According to PBEsol on HSE06 geometries, N on P's site next to O on P's site in zinc-blende InP [F-43m] (charge 0, spin 1/2, about Cs symmetry, nucleus: In with 1 N at 2.25 Å and 2 P at 2.63 Å, with the most spin) (remark: the isotropic part lacks core polarization) has an isotropic ¹¹⁵In hyperfine coupling a of 2530 MHz and an axial ¹¹⁵In hyperfine coupling b (A∥ = a + 2b) of 62.9 MHz.

According to HSE06, N on O's site next to Sn on In's site in bixbyite In2O3 [Ia-3] (charge +1, spin 1/2, on the In site with 6 O at a mean 2.18 Å, about C1 symmetry, nucleus: In with 5 O at 2.09 to 2.24 Å and 1 N at 2.51 Å, 2.51 Å from the atom with the most spin) (remark: the isotropic part lacks core polarization) has an isotropic ¹¹⁵In hyperfine coupling a of -209 MHz and an axial ¹¹⁵In hyperfine coupling b (A∥ = a + 2b) of 12.8 MHz.